Simulation summary

compound	symmetry	case	functional	result
Ca2MnSbO6	P2_1/m	-	HSE	high-frequency dielectric constant ε∞ 4.22; optical refractive index 2.05; optical birefringence 0.176; normal-incidence reflectance below the band gap 0.119; αe 14.6 Å³ per formula unit
Ga4TeSe3	P63mc	at 600 K	r2SCAN+rVV10	cubic force at classical thermal amplitudes (% of harmonic) 25; percentage of the inverse lifetime of heat-carrying phonons due to four-phonon collisions 17; 100 × κC/(κP + κC) 1